Simulation summary

gamma''-Ni<sub>3</sub>Nb (-1.5% biaxial strain in the (001) plane) was studied in PET-MAD-S 1.6 (machine-learned potential), where its ΔE vs. the undeformed cell equals 5.818 meV/atom and its average in-plane stress (tensile positive) equals -5.237 GPa.

NiAs-type molybdenum mononitride (P6<sub>3</sub>/mmc, No. 194) (+1.8% shear strain between [11-20] and [1-100]) was studied in PET-MAD-S 1.6 (machine-learned potential), where its ΔE vs. the undeformed cell equals 1.134 meV/atom and its shear stress component equals 2.068 GPa.

orthorhombic lanthanum tantalate (-3% uniaxial strain along [100]) was studied in SevenNet-0+D3(BJ) (machine-learned potential), where its ΔE vs. the undeformed cell equals 11.08 meV/atom and its axial stress under uniaxial loading (tensile positive) equals -8.370 GPa.

A15 niobium-tin (Pm-3n, No. 223) (+3% biaxial strain in the (001) plane) was studied in GGA-PBEsol (remark: doubtful), where its ΔE vs. the undeformed cell equals 20.95 meV/atom.

Within r2SCAN meta-GGA, pyrite-type platinum dioxide (-1.2% biaxial strain in the (111) plane) is found to have a ΔE vs. the undeformed cell of 5.586 meV/atom and an average in-plane stress (tensile positive) of -7.320 GPa.

Zn<sub>2</sub>Au<sub>2</sub>Ba<sub>3</sub>P<sub>4</sub> (P-3m1, No. 164) (-3% biaxial strain in the (0001) plane) was studied in GGA-PBEsol (remark: doubtful), where its ΔE vs. the undeformed cell equals 16.58 meV/atom.

cubic hafnium(IV) nitride (I-43d, No. 220) (+3% biaxial strain in the (110) plane, other dimensions held) was studied in GGA-PBEsol, where its ΔE vs. the undeformed cell equals 29.72 meV/atom and its average in-plane stress (tensile positive) equals 13.07 GPa.

GaSr<sub>2</sub>P<sub>2</sub>O<sub>8</sub>F<sub>2</sub> (P2<sub>1</sub>/c, No. 14) (-0.75% biaxial strain in the (001) plane) was studied in HSE06 hybrid DFT, where its ΔE vs. the undeformed cell equals 0.682 meV/atom and its average in-plane stress (tensile positive) equals -1.148 GPa.

Within PET-MAD-S 1.6+D3(BJ) (machine-learned potential), C<sub>14</sub>H<sub>4</sub>S<sub>12</sub> (P2<sub>1</sub>, No. 4) (-2.4% uniaxial strain along [100]) is found to have a ΔE vs. the undeformed cell of 0.619 meV/atom and an axial stress under uniaxial loading (tensile positive) of -0.596 GPa.

VMnInF<sub>6</sub> (P312, No. 149) (-2.4% uniaxial strain along [11-20]) was studied in MACE-MPA-0 (machine-learned potential), where its ΔE vs. the undeformed cell equals 1.318 meV/atom and its axial stress under uniaxial loading (tensile positive) equals -0.932 GPa.

Within r2SCAN+D3(BJ), Nb<sub>3</sub>TeI<sub>7</sub> (P3m1, No. 156) (-1.6% uniaxial strain along [11-20]) is found to have a ΔE vs. the undeformed cell of 2.295 meV/atom and an axial stress under uniaxial loading (tensile positive) of -1.392 GPa.

Within PET-OMat-S (machine-learned potential), zinc-blende MgSe (F-43m) (+3% biaxial strain in the (001) plane) is found to have a ΔE vs. the undeformed cell of 6.189 meV/atom and an average in-plane stress (tensile positive) of 1.243 GPa.